{"compound": "a-SiO₂ (4.1 OH/nm²)", "system": "reaction O-H* + MoCl5 → O-MoCl4* + HCl at a full inhibitor layer of 1,3-dimethylimidazol-2-ylidene (bound by IMe + H* → C5H9N2*; 0.7 per nm²), A = 1.45 nm² per cell", "method": "r2SCAN+rVV10", "remark": "one patch of a glass that a learned potential made; the slab has a lower form", "length of the reacting H–Cl bond in the transition-state structure [Å]": 1.45, "length of the reacting Mo–O bond in the transition-state structure [Å]": 2.02, "length of the reacting O–H bond in the transition-state structure [Å]": 1.34, "length of the reacting Mo–Cl bond in the transition-state structure [Å]": 3.02}
{"compound": "a-Al₂O₃ (7.2 OH/nm²)", "system": "reaction O-H* + MoO2Cl2 → O-MoO2Cl* + HCl at a full inhibitor layer of CF3COOH (bound by CF3COOH + OH* → C2O2F3* + H2O; 3.6 per nm²), less one molecule per cell,, A = 1.11 nm² per cell", "method": "r2SCAN+rVV10", "remark": "one patch of a glass that a learned potential made; the slab has a lower form", "length of the reacting H–Cl bond in the transition-state structure [Å]": 1.56, "length of the reacting Mo–O bond in the transition-state structure [Å]": 2.07, "length of the reacting O–H bond in the transition-state structure [Å]": 1.19, "length of the reacting Mo–Cl bond in the transition-state structure [Å]": 3.18}